{"compound": "YPd2Ga3(0001) slab", "space_group": "P6/mmm", "system": "terminated by 3 Ga, with YPd2 beneath and, on the other side, YPd2-terminated, with 3 Ga beneath", "method": "r2SCAN", "mean specific surface energy [J m⁻²]": 1.68, "mean tensile surface stress averaged over in-plane directions [N/m]": 1.9}
{"compound": "Ca3Ru2O7 (bilayer calcium ruthenate)", "space_group": "Cmc2_1", "system": "(001) surface plane, terminated by 2 O, with Ca beneath and, on the other side, terminated by 2 O, with 2 Ca beneath", "method": "r2SCAN", "mean specific surface energy [J m⁻²]": 1.30, "mean tensile surface stress averaged over in-plane directions [N/m]": -0.3}